## isolated Rh atom on unsupported graphene with a tetravacancy centred on one C site, its three neighbours also missing, at its final position after adsorption
r²SCAN+rVV10 results
remark: the spin state depends on the k-mesh
local magnetic moment on the Rh atom from Hirshfeld partitioning: 0.00 μB
spin moment of the whole cell (N↑ − N↓): 0 μB